DFT results

When CuAlGeSiAs$_{4}$ [Pc] is calculated with HSE06, the HSE06 birefringence at 193 nm is 0.184 and the index of refraction at λ = 193 nm (HSE06) is 1.87.